{"formula": "CaCuO2", "sg": "Cmcm", "xc": "r²SCAN shifted to the HSE06 gap", "calculated absorption onset energy minus bandgap [eV]": 0.16, "direct absorption onset at α = 10 μm⁻¹ [eV]": 3.78, "α_dir(589 nm) [per μm]": 0.00, "ideal solar cell efficiency for a 0.5 μm thick absorber with direct absorption only [%]": 0.6}
{"formula": "GeSbSr₂Te₅", "sg": "Cmc2₁", "xc": "r²SCAN+rVV10", "tellurium 5s occupation number per atom": 1.8, "normalized first moment of the occupied Te 5s projected density of states about EF [eV]": -11.48, "tellurium 5p occupation number per atom": 4.7, "normalized first moment of the occupied Te 5p projected density of states about EF [eV]": -2.92}
{"formula": "Na₂PdSe₂", "sg": "Immm", "xc": "r2SCAN", "hole effective mass along the c axis [m0]": 0.97, "b-axis hole mass mh,b [m0]": 0.98, "hole effective mass along a [m0]": 1.5}
{"formula": "Ag₆BiSn", "sg": "P6̄m2", "xc": "r2SCAN", "electric field gradient (EFG) Vzz at bismuth nuclei [×10²¹ V/m²]": -12.4, "asymmetry parameter of the electric field gradient at Bi": 0.00, "Bi NQCC (absolute value) [MHz]": 127, "highest NQR transition frequency for Bi [MHz]": 21.1}